cubic C4H12Br4FeP (F-43m), (001) biaxial strain, ε = +1% by rVV10 -> lowest optical phonon at the zone centre (negative if imaginary) 39.28 cm⁻¹
rhombohedral ULa6O12 (R-3), (0001) biaxial strain, ε = +1% by GGA-PBEsol -> lowest optical phonon at the zone centre (negative if imaginary) 87.26 cm⁻¹, mean electronic relative permittivity 4.681, long-wavelength refractive index (mean over directions) 2.163, birefringence (extraordinary less ordinary index) -0.054
alpha-V2Mg2O7 (P2_1/c), uniaxial strain ε = -1% along [010] by r²SCAN -> lowest optical phonon at the zone centre (negative if imaginary) 117.6 cm⁻¹
monoclinic C4H3BrN2 (P2_1/c), under 6 GPa pressure by r²SCAN+D3(BJ) -> lowest optical phonon at the zone centre (negative if imaginary) 40.60 cm⁻¹